First-principles data

At the r²SCAN+rVV10 level, palladium (110) surface, bare before adsorption, with 14.0 × 10¹⁴ Cl atoms/cm² adsorbed (cell area 0.86 nm²) (remark: a rebuilt layer, which a real surface needn't reach; from a provisional projection; its electronic state is in doubt; r2SCAN+rVV10's magnetism here may be an artefact) shows a ⟨ICOHP⟩ of intact Pd–Pd back bonds, before modification, surface Pd sites taking up 1 added Cl of -0.87 eV and a ⟨ICOHP⟩ of intact Pd–Pd backbonds, after modification, surface Pd with 1 added Cl of -0.88 eV.